DFT results

formula  symmetry  system  theory  remark  result
SiBrCl adsorbed on Si-terminated TaSi2(10-12)  -  -  rev-vdW-DF2  this method missed its lab check  E$_f$ (vs. HCl(g), SiH$_4$(g), HBr(g), H$_2$(g)) -2.22 eV
3C-silicon carbide  F-43m  Ca substituting for Si, charge +1, 3 unpaired electrons  HSE06 hybrid DFT  from a small supercell, whose images affect the defect strongly  Ca-C bond length (4 nearest C atoms) 2.24 Å; Ca–C bond-stretching stiffness for each of the 4 C atoms closest to Ca 7.5 eV/Å²
amorphous SiO2 with one OH group to six Si (modelled as Si36O75H6)  -  one HCl molecule, at one cell's bottleneck, in a ring of 10 Si and 10 O atoms, centred 0.68 Å from the nearest atom of the undisturbed glass, closest contact H to O 1.56 Å  r2SCAN+rVV10  not checked against measurements; the glass is a bond-switching model; the top is approximate, as no saddle converged  permeation barrier (highest point on the lowest-barrier path through the glass, relative to the free gas) 1.64 eV; migration barrier from the lowest-energy site to the highest saddle point on the most favorable path through the glass 2.07 eV; ZPE correction to the permeation barrier 0.07 eV
clean Mo(110) surface  -  reaction Mo(NtBu)2(NMe2)2 → Mo(NtBu)(NMe2)2* + NtBu* (Mo(NtBu)2(NMe2)2 = bis(tert-butylimido)bis(dimethylamido)molybdenum) at a full inhibitor layer of bis(dimethylamino)dimethylsilane (bound by SiMe2(NMe2)2 → SiC6H17N2* + ½ H2; 2.0 per nm²), less one molecule per cell,, 1.54 nm² cell, gas at 10 Pa  transition-state theory on optB88-vdW//r2SCAN+rVV10  not checked against measurements; an unconfirmed saddle; the inhibitors move aside, over an unknown barrier; with estimated vibrations  activation energy of the reaction from the adsorbed state, from the local Arrhenius slope at 250 °C 0.24 eV; log10 of the forward rate constant from the adsorbed state (s⁻¹) at 250 °C 10.8; base-10 logarithm of the reverse rate coefficient in s⁻¹ at 250 °C 6.9; lg(r$_f$ / s⁻¹) per site, reverse reaction excluded, T = 250 °C 4.1
isolated system of one neutral tellurium atom and one neutral bismuth atom  -  lowest electronic state found, relative to the separate atoms  scalar-relativistic LDA  not checked against measurements  two-body interaction energy at 0.4 Å separation 9184.4 eV; two-body interaction energy at 0.45 Å separation 6464.9 eV; two-body interaction energy at 0.5 Å separation 4711.2 eV; two-body interaction energy at 0.6 Å separation 2652.7 eV; two-body interaction energy at 0.7 Å separation 1547.8 eV; two-body interaction energy at 0.8 Å separation 946.8 eV
initially bare rutile SnO2(110), after adsorbing 7.0 HCl per nm²  -  1.29 nm² cell  r2SCAN+rVV10  a rebuilt layer, which a real surface needn't reach; from a provisional projection; sensitive to the slab's thickness  average Sn-O back-bond ICOHP before surface modification (bonds that stay intact, surface Sn that receives 1 added Cl) -4.81 eV; final-state average ICOHP of the unbroken back bonds to O of surface Sn atoms having 1 added Cl neighbors -4.55 eV
rearranged NH$_2$- and NH-terminated amorphous Si$_3$N$_4$ surface in which 1.7 NH$_2$ groups per nm² have been replaced by chlorine  -  reaction NH2(surface) + 1/2 Cl2(g) → Cl(surface) + 1/2 N2(g) + H2(g), 1.16 nm² cell  r2SCAN+rVV10  not checked against measurements; its edge-sharing tetrahedra may be unusually reactive; one patch of a glass that a learned potential made  ΔE$_r$ averaged over coverage from 0 to this value -0.47 eV
pristine surface of amorphous InGaZnO$_4$  -  surface O atom (bonded to 2 Zn, and to Cl of the adsorbate; 0.9 Å below the adsorbate-free surface's top heavy atom) beside reacted Cl2 (split into Cl (on Zn) and Cl (on O and Zn)), coverage 0.86 per nm²  r2SCAN+rVV10  one small patch, and a learned potential made the glass; other products may be lower  shortest O–Zn bond 1.99 Å; longest O–Zn bond 2.01 Å; substrate–adsorbate bond distance d(O–Cl) 1.69 Å
wurtzite GaN  P63mc  interstitial Cl, in the lowest form on its migration path  r2SCAN meta-GGA  a rival form or path lies close; not checked against measurements  ΔV$_{rel}$ (q = +1, E$_F$ = E$_V$) 19.0 Å3; relaxation volume in charge state +1 with the Fermi level at the conduction band minimum 24.7 Å3
a free-standing (110) film of 7 cation layers cut from rock salt (Fm-3m) AlN  -  bare  one-shot HSE06 on r2SCAN+rVV10 orbitals and geometries  not checked against measurements; the k-mesh can miss a band edge  EA (bulk band edge, mean of both faces) 0.20 eV
OH-terminated amorphous SiO$_2$ (4.1 OH nm⁻²)  -  Cl atom (bonded to Zr; one of 4 alike) of intact adsorbed ZrCl4, coverage 0.69 per nm²  PBEsol ΔSCF on r2SCAN+rVV10 geometries  not checked against measurements; one small patch, and a learned potential made the glass; the surface is metastable, as it has a lower form  ΔBE(Cl 2p3/2) vs. Cl bonded to Zr in ZrCl$_4$(g) -1.92 eV
near-interface oxygen vacancy in a-HfO$_2$/a-Al$_2$O$_3$  -  0.9 Å into the amorphous HfO2 from interface 1, total charge 0, reaction: among the atoms of the O vacancy + H2, a step that breaks Hf-H, Hf-H and Al-H and forms Hf-H, Hf-H and Al-H  RPBE  one path at one site in one model; a more direct path may be much lower; not checked against measurements  TS energy referenced to the separated reactants, neutral site and gas-phase H$_2$ 1.36 eV
gaseous isopropylamine (iPrNH2)  -  C atom (bonded to H, N and 2 C), isolated molecule  r2SCAN on r2SCAN+rVV10 geometries  -  initial-state Bader charge of C (no core hole) 0.40 e; Q$_{Bader}$ of C (final state, incl. core-hole charge) -0.74 e
clean GaAs(001)-β2(2×4)  -  reaction GaCl3(g) → GaCl2* + Cl* (dissociative adsorption; GaCl2 goes to the Ga atom and Cl to the As atom) at a threefold atom at the trench's edge and the dimer atom that it bears (bare Ga and bare As), 2.55 nm² cell  HSE06-D3(BJ)//r2SCAN+rVV10  not checked against measurements  adsorption energy before reaction (negative if bound) -1.86 eV; energy of the product at the best site found, relative to the separated reactants -1.48 eV
monoclinic HfO2  P21/c  Hg on Hf's site, net spin 1 μB at charge -3 and 0 μB at charge -4, in a metastable form at charge -4  HISS  one charge is never the lowest (negative U); the host also self-traps holes; such values missed their lab check  vertical emission energy for radiative hole capture at charge state -4 3.63 eV
midway position of the rigid shift by 1/6[11-2] across (111) in a random face-centred cubic Ag$_{0.833}$Zn$_{0.167}$ alloy  -  without segregation  r2SCAN meta-GGA  rough  expansion normal to the fault plane 0.07 Å